Computed values

formula & system & functional & remark & result \\
\hline
amorphous 4:1:1 indium-gallium-zinc oxide & O atom (neighbours In at 2.02 Å (which has 5 O), In at 2.06 Å (6 O), In at 2.20 Å (6 O)), defect-free quenched configuration #1, spectral broadening 1 eV, measured ZnO peak used as the energy calibration standard & r2SCAN with half a core hole & not checked against measurements; a learned potential made the glass & σ_peak (O K-edge absorption, 1st of 2 peaks) 0.92 Mb; X-ray absorption cross-section σ at the 2nd of 2 O K-edge peaks 0.98 Mb \\
(100)-cut slab of B1-MgO (Fm-3m) with 8 cationic layers and vacuum on both sides & 2×2 in-plane cell, uptake of 2 HF per face per 35 Å² & PBEsol on r2SCAN+rVV10 geometries & not checked against measurements & surface formation energy (mean of both faces, relative to the crystal and free HF at 0 K) -0.1 J/m²; energy relative to the bulk rock salt (Fm-3m) phase and free HF at 0 K -17.7 meV per cation; ΔE per adsorbed HF with respect to the clean film (negative when adsorption is favored) -1.236 eV \\
clean (111) surface of Cu & reaction MoO2Cl* → MoO2* + Cl* (further dissociation; following MoO2Cl2 → MoO2Cl* + Cl*; the grafted Mo is bonded to three Cu of the surface), in-plane supercell area 0.88 nm² & r2SCAN+rVV10 & - & zero-point correction to the activation barrier -0.03 eV; zero-point vibrational contribution to the energy of reaction -0.02 eV \\
a-InGaZnO4 (low density, 5.24 g/cc) & Zn atom (bonded to 4 O; to 3 O without the defect; 3.98 Å from the defect) at interstitial H (charge -1; as a hydroxyl; nearest metals Zn at 2.4 Å, Zn at 2.5 Å, Zn at 2.6 Å, In at 3.1 Å and Ga at 3.3 Å) & HSE06 on r2SCAN geometries & such values missed their lab check; a learned potential made the glass; metals trap two of the electrons, and in HSE06 such forms are almost never as stable as charge +1; includes a lasting rearrangement of the glass & QCC C_Q for Zn-67 -31.9 MHz \\
amorphous HfO2 with 6.7 OH per nm² & trimethylamine adsorbed, 1.19 nm² cell & ωB97M-V//r2SCAN+rVV10 & not checked against measurements; one patch of a glass that a learned potential made & ΔE_ads for the molecularly adsorbed state (negative = stable) -1.31 eV \\
InCl2(PH3)⁺ → PH3⁺ + InCl2 (gas phase) & - & ωB97M-V//ωB97X-D3(BJ) & not checked against measurements & reaction energy for dissociation at 0 K 3.28 eV \\
w-AlN with 6.25% O on the anion sublattice and 2.08% compensating vacancies on the cation sublattice & (0001) film at -2% biaxial strain, Al47N45O3 cell, single domain & r2SCAN meta-GGA & not checked against measurements & elastic constant C11 426 GPa; elastic constant C12 162 GPa; elastic constant C13 105 GPa; elastic constant C33 421 GPa; elastic constant C44 110 GPa \\
C substituting for Si at the coincidence interface of tetragonal MoSi2(110) with Si-terminated 3C-SiC(111) & substituting at the Si site of greatest compression, areal density one solute per 0.71 nm², 4:9 cell matching, rotation angle 0.1°, SiC in-plane strains of -2% and -2.3% & r2SCAN meta-GGA & not checked against measurements; an idealized interface, with no sites tried inside the SiC; a lower, rearranged form isn't counted & solute binding energy relative to a substitutional site in bulk MoSi2, negative if bound -0.36 eV \\
Rh(111) with Cu in a quarter of its top layer & - & GGA-PBEsol & the added element's arrangement is assumed & work function 5.2 eV \\
the gas-phase ligand exchange IrF6 + Si2H6 → IrHF5 + SiH3SiH2F & - & ωB97M-V//ωB97X-D3(BJ) & not checked against measurements; strong spin-orbit coupling is left out & molar reaction enthalpy Δ_rH at T = 298 K -133.3 kJ mol⁻¹; ΔG_r at 1 bar and 100 °C -151.1 kJ mol⁻¹; ΔG_r at 1 bar and 200 °C -155.3 kJ mol⁻¹; ΔG_r at 1 bar and 300 °C -159.3 kJ mol⁻¹; ΔG_r at 1 bar and 400 °C -163.2 kJ mol⁻¹ \\
wurtzite GaN & Ga vacancy, charge -1, spin 1, about Cs symmetry, nucleus: Ga with 4 N at 1.86 to 1.98 Å, 3.85 Å from the atom with the most spin, mean of 2 alike & PBEsol on HSE06 geometries & - & e²qQ/h for ⁶⁹Ga -24.8 MHz; Voronoi spin population of the atom 0.002 electrons \\
reaction Br2* → 2 Br* on Si-terminated hexagonal MoSi2(10-11) & - & harmonic transition-state theory on rev-vdW-DF2 & this method missed its lab check on barriers; the surface itself rearranges; no saddle, as the path falls straight to the products; a reactant or product has no intact minimum & common logarithm of the rate constant of the back reaction in s⁻¹ per site, at 300 °C and unit coverages -11.3 \\